intermetallic VMo3Ru12 (space group Imm2) was studied in HISS (remark: doubtful: it includes the strain energy of another functional's geometry), where its ΔE_mix vs. P63/mmc VRu3 and P63/mmc MoRu3 equals 12.61 meV per atom.